Computed values

scalar-relativistic r2SCAN run on isolated system of one neutral aluminum atom and one neutral iodine atom, most stable electronic state found, E = 0 for the dissociated atoms (remark: not checked against measurements) finished: V(r = 1.2 Å) = 57.39 eV, V(r = 1.3 Å) = 39.76 eV, V(r = 1.4 Å) = 27.07 eV, V(r = 1.5 Å) = 17.79 eV, V(r = 1.6 Å) = 11.03 eV, V(r = 1.8 Å) = 2.716 eV
scalar-relativistic PBE0 run on isolated system of one neutral rhodium atom and one neutral platinum atom, most stable electronic state found, E = 0 for the dissociated atoms (remark: not checked against measurements) finished: V(r = 0.9 Å) = 419.2 eV, V(r = 1 Å) = 253.0 eV
scalar-relativistic LDA run on isolated system of one neutral xenon atom and one neutral platinum atom, most stable electronic state found, E = 0 for the dissociated atoms (remark: not checked against measurements; lacks spin-orbit coupling, which matters here) finished: V(r = 1.2 Å) = 135.4 eV, V(r = 1.3 Å) = 85.86 eV, V(r = 1.4 Å) = 54.28 eV, V(r = 1.5 Å) = 33.93 eV, V(r = 1.6 Å) = 20.72 eV, V(r = 1.8 Å) = 6.561 eV
scalar-relativistic r2SCAN run on an isolated pair of neutral Sr and Cd atoms, lowest electronic state found, relative to the separate atoms (remark: not checked against measurements) finished: V(r = 3.5 Å) = -0.094 eV
scalar-relativistic ωB97M-V run on isolated system of one neutral scandium atom and one neutral rhenium atom, most stable electronic state found, E = 0 for the dissociated atoms (remark: not checked against measurements) finished: V(r = 0.3 Å) = 8893.7 eV, V(r = 0.35 Å) = 5942.0 eV, V(r = 0.4 Å) = 4070.8 eV, V(r = 0.45 Å) = 2847.6 eV, V(r = 0.5 Å) = 2042.7 eV, V(r = 0.6 Å) = 1122.0 eV
scalar-relativistic LDA run on isolated system of one neutral nitrogen atom and one neutral iridium atom, most stable electronic state found, E = 0 for the dissociated atoms (remark: not checked against measurements) finished: V(r = 0.2 Å) = 8440.0 eV, V(r = 0.25 Å) = 5184.2 eV, V(r = 0.3 Å) = 3374.0 eV, V(r = 0.35 Å) = 2259.0 eV, V(r = 0.4 Å) = 1558.9 eV, V(r = 0.45 Å) = 1108.5 eV
scalar-relativistic CCSD(T) run on isolated system of one neutral iron atom and one neutral strontium atom, most stable electronic state found, E = 0 for the dissociated atoms (remark: not checked against measurements) finished: V(r = 2.2 Å) = 1.327 eV, V(r = 2.4 Å) = 0.742 eV
scalar-relativistic Hartree-Fock run on isolated system of one neutral silicon atom and one neutral technetium atom, most stable electronic state found, E = 0 for the dissociated atoms (remark: not checked against measurements) finished: V(r = 1.1 Å) = 68.28 eV, V(r = 1.2 Å) = 44.16 eV, V(r = 1.3 Å) = 28.59 eV, V(r = 1.4 Å) = 18.39 eV, V(r = 1.5 Å) = 11.53 eV, V(r = 1.6 Å) = 7.108 eV
scalar-relativistic CCSD(T) run on isolated system of one neutral scandium atom and one neutral molybdenum atom, most stable electronic state found, E = 0 for the dissociated atoms (remark: not checked against measurements) finished: V(r = 1.5 Å) = 7.877 eV, V(r = 1.6 Å) = 3.879 eV
scalar-relativistic r2SCAN run on an isolated pair of neutral Ni and Nb atoms, lowest electronic state found, relative to the separate atoms (remark: not checked against measurements) finished: V(r = 0.6 Å) = 1004.4 eV, V(r = 0.7 Å) = 539.3 eV, V(r = 0.8 Å) = 301.1 eV, V(r = 0.9 Å) = 175.2 eV, V(r = 1 Å) = 104.6 eV, V(r = 1.1 Å) = 62.53 eV
scalar-relativistic CCSD(T) run on isolated system of one neutral tellurium atom and one neutral barium atom, most stable electronic state found, E = 0 for the dissociated atoms (remark: not checked against measurements) finished: V(r = 1.6 Å) = 40.80 eV, V(r = 1.8 Å) = 20.04 eV, V(r = 2 Å) = 8.830 eV, V(r = 2.2 Å) = 2.494 eV, V(r = 2.4 Å) = -0.808 eV, V(r = 2.6 Å) = -2.382 eV
scalar-relativistic PBE0 run on an isolated pair of neutral He and Ne atoms, lowest electronic state found, relative to the separate atoms (remark: the same calculation in r2SCAN missed its lab check on noble gases' repulsion below 80 eV) finished: V(r = 0.25 Å) = 328.7 eV, V(r = 0.3 Å) = 217.6 eV, V(r = 0.35 Å) = 150.5 eV, V(r = 0.4 Å) = 108.5 eV, V(r = 0.45 Å) = 81.64 eV, V(r = 0.5 Å) = 63.99 eV
scalar-relativistic Hartree-Fock run on isolated system of one neutral zinc atom and one neutral cesium atom, most stable electronic state found, E = 0 for the dissociated atoms (remark: not checked against measurements) finished: V(r = 2.2 Å) = 4.568 eV, V(r = 2.4 Å) = 3.033 eV, V(r = 2.6 Å) = 2.071 eV, V(r = 2.8 Å) = 1.393 eV, V(r = 3 Å) = 0.917 eV, V(r = 3.25 Å) = 0.540 eV
scalar-relativistic MP2 run on isolated system of one neutral carbon atom and one neutral rhenium atom, most stable electronic state found, E = 0 for the dissociated atoms (remark: not checked against measurements; lacks spin-orbit coupling, which matters here) finished: V(r = 0.8 Å) = 123.8 eV, V(r = 0.9 Å) = 69.96 eV, V(r = 1 Å) = 38.33 eV, V(r = 1.1 Å) = 19.36 eV, V(r = 1.2 Å) = 7.940 eV, V(r = 1.3 Å) = 1.041 eV
scalar-relativistic r2SCAN run on isolated system of one neutral vanadium atom and one neutral chromium atom, most stable electronic state found, E = 0 for the dissociated atoms (remark: not checked against measurements) finished: V(r = 0.2 Å) = 10327.4 eV, V(r = 0.25 Å) = 6376.1 eV, V(r = 0.3 Å) = 4085.3 eV, V(r = 0.35 Å) = 2732.6 eV, V(r = 0.4 Å) = 1909.6 eV, V(r = 0.45 Å) = 1388.5 eV
scalar-relativistic CCSD(T) run on isolated system of one neutral gallium atom and one neutral rhenium atom, most stable electronic state found, E = 0 for the dissociated atoms (remark: not checked against measurements; lacks spin-orbit coupling, which matters here) finished: V(r = 1 Å) = 174.9 eV, V(r = 1.1 Å) = 110.7 eV, V(r = 1.2 Å) = 71.11 eV, V(r = 1.3 Å) = 46.19 eV, V(r = 1.5 Å) = 19.00 eV, V(r = 1.6 Å) = 11.74 eV
scalar-relativistic ωB97M-V run on isolated system of one neutral argon atom and one neutral gold atom, most stable electronic state found, E = 0 for the dissociated atoms (remark: not checked against measurements) finished: V(r = 0.7 Å) = 656.6 eV, V(r = 0.8 Å) = 393.0 eV, V(r = 0.9 Å) = 240.5 eV, V(r = 1 Å) = 151.6 eV, V(r = 1.1 Å) = 98.03 eV, V(r = 1.2 Å) = 64.39 eV
scalar-relativistic CCSD(T) run on isolated system of one neutral helium atom and one neutral molybdenum atom, most stable electronic state found, E = 0 for the dissociated atoms (remark: not checked against measurements) finished: V(r = 1.3 Å) = 5.714 eV, V(r = 1.4 Å) = 3.963 eV, V(r = 1.5 Å) = 2.897 eV, V(r = 1.6 Å) = 2.041 eV, V(r = 1.8 Å) = 1.084 eV, V(r = 2 Å) = 0.639 eV
scalar-relativistic LDA run on isolated system of one neutral phosphorus atom and one neutral rhodium atom, most stable electronic state found, E = 0 for the dissociated atoms (remark: not checked against measurements) finished: V(r = 1.8 Å) = -4.743 eV, V(r = 2 Å) = -5.198 eV
scalar-relativistic ωB97M-V run on isolated system of one neutral chromium atom and one neutral tellurium atom, most stable electronic state found, E = 0 for the dissociated atoms (remark: not checked against measurements) finished: V(r = 2.2 Å) = -1.642 eV
scalar-relativistic LDA run on isolated system of one neutral tin atom and one neutral lead atom, most stable electronic state found, E = 0 for the dissociated atoms (remark: not checked against measurements; lacks spin-orbit coupling, which matters here) finished: V(r = 2 Å) = 1.617 eV, V(r = 2.2 Å) = -1.114 eV, V(r = 2.4 Å) = -2.497 eV
scalar-relativistic ωB97M-V run on isolated system of one neutral zinc atom and one neutral palladium atom, most stable electronic state found, E = 0 for the dissociated atoms (remark: not checked against measurements) finished: V(r = 0.7 Å) = 616.9 eV, V(r = 0.8 Å) = 370.9 eV, V(r = 0.9 Å) = 231.9 eV, V(r = 1 Å) = 147.3 eV, V(r = 1.1 Å) = 94.20 eV, V(r = 1.2 Å) = 60.15 eV
scalar-relativistic Hartree-Fock run on isolated system of one neutral boron atom and one neutral lutetium atom, most stable electronic state found, E = 0 for the dissociated atoms (remark: not checked against measurements) finished: V(r = 1 Å) = 41.86 eV, V(r = 1.1 Å) = 26.39 eV, V(r = 1.2 Å) = 17.27 eV, V(r = 1.3 Å) = 11.79 eV, V(r = 1.4 Å) = 8.335 eV, V(r = 1.5 Å) = 5.743 eV
scalar-relativistic ωB97M-V run on isolated system of one neutral iron atom and one neutral nickel atom, most stable electronic state found, E = 0 for the dissociated atoms (remark: not checked against measurements) finished: V(r = 1.2 Å) = 24.62 eV, V(r = 1.3 Å) = 15.12 eV, V(r = 1.4 Å) = 8.826 eV, V(r = 1.5 Å) = 4.830 eV, V(r = 1.6 Å) = 2.405 eV, V(r = 1.8 Å) = 0.150 eV